Computed values

With G0W0 with spin-orbit coupling, we obtain for BeHg3Se4 (I-42m) a computed bandgap of 0.65 eV. With DFT (r2SCAN), we obtain for Sc2AuAgO4 (P-3m1) an ε_∞ of 6.01, a frequency of the lowest Γ-point optical mode of 20 1/cm and a maximum phonon frequency ω_max at Γ (with NAC) of 698 1/cm. With DFT (r2SCAN), we obtain for In4CdSb4Se (R3m) a net magnetization of 0.00 μB/atom. With DFT (r2SCAN), we obtain for W4Nb (I4/m) a computed bandgap of 0.00 eV. Calculations on Sb on Zr's site in Zr3N4 (Pnma) with r2SCAN, against HSE06's band edges yield a donor level below the CBM of 0.28 eV, an acceptor energy level E_A measured from the top of the valence band of 1.70 eV and a deepest defect transition level, from the nearer of the VBM and CBM of 0.28 eV. Calculations on the (110) face of Ti3Ge (I-4) with DFT (r2SCAN) (remark: on (110), next to Ti) yield an energy barrier for H2 dissociation from the molecularly adsorbed state (r²SCAN) of 0.06 eV, a r2SCAN energy of H2 fragments coadsorbed on neighboring sites of -1.71 eV and an E_TS for H2 dissociation in r2SCAN of -0.28 eV. With DFT (r2SCAN), we obtain for Ga2Ca3P4 (C2/c) a formation enthalpy of -1.05 eV atom⁻¹. With DFT (r2SCAN), we obtain for Cu4Zr3Si6 (I4/mmm) a density of 5.95 g cm⁻³, a decomposition energy (negative if stable) of -1 meV per atom, a crystal binding energy relative to isolated atoms of 5.20 eV atom⁻¹ and a N(E_F) of 0.21 per eV per atom. With band alignment in G0W0 (on r2SCAN's bands), we obtain for the (21-34) face of InY3O6 (R-3) an IP (G0W0, most stable surface) of 6.82 eV and an electron affinity from one-shot GW of 1.06 eV. With DFT (r2SCAN), we obtain for Cu2BeSnTe4 (I-42m) a net magnetization of 0.00 μB/atom. With DFT (r2SCAN), we obtain for a neutral O vacancy in Sr2ZnReO6 (I4/m) a change in net spin moment caused by a single vacancy of 2 Bohr magnetons. Calculations on InSmS3 (Pmc21) with r2SCAN+rVV10 yield a formation enthalpy of -1.59 eV atom⁻¹. Calculations on the (110) face of MnCrZr (Pm) with DFT (r2SCAN) yield a γ_surf of 2.02 J m⁻². With DFT (r2SCAN), we obtain for Fe6AlGe (P4/mmm) an average vacancy-set energy of 0.98 eV. Calculations on Ni9CuO10 (P-1) with DFT (r2SCAN) yield a volume of 9.1 A^3/atom. With DFT (r2SCAN), we obtain for the (201) surface of Hf5ZrC4 (C2/m) (remark: perhaps lowered by a distortion) a γ_surf of 2.38 J m⁻². With r2SCAN+rVV10, we obtain for In7CoAs8S32 (I-4) (remark: the magnetic order is undecided) a net magnetization of 0.08 μB/atom. Calculations on Ga7DyLa24O48 (Cm) with DFT (r2SCAN) yield a density of 6.19 g cm⁻³ and a decomposition energy (negative if stable) of 14 meV per atom. With the Wannier-Mott model (on r2SCAN's masses and permittivity), we obtain for β-GaSe (remark: by the Wannier-Mott model) a computed E_b of the optical-gap exciton of 0.03 eV. With r2SCAN+rVV10, we obtain for Cd2Y13 (P-1) (remark: the magnetic order is undecided) a largest atomic magnetic moment of 0.25 Bohr magnetons, a magnetization of 0.00 T, an absolute value of the spin polarization at E_F of 0.00 % and a min(E_non-FM) − E_FM of -1 meV per magnetic atom. With DFT (r2SCAN), we obtain for LaAgCdAs2 (P3m1) a bulk modulus B of 70 GPa. Calculations on hexagonal BiPO4 (P3121) with DFT (r2SCAN) yield a rigidity modulus of 42 GPa and a Young's modulus of 104 GPa. With r2SCAN+rVV10, we obtain for Rh3Se8 (R-3) a Wulff shape elongation of 1.07, a Wulff shape flatness of 1, a fraction of the Wulff shape covered by the predominant {hkl} family of 24 %, an average surface energy of the equilibrium crystal shape of 0.943 J m⁻², a formation energy of a 5 nm nanoparticle of -0.332 eV atom⁻¹ and a Wadell sphericity of the Wulff polyhedron of 0.97. Calculations on Cs6SI4 (R-3c) with r2SCAN+rVV10 yield a volume of 51.7 A^3/atom.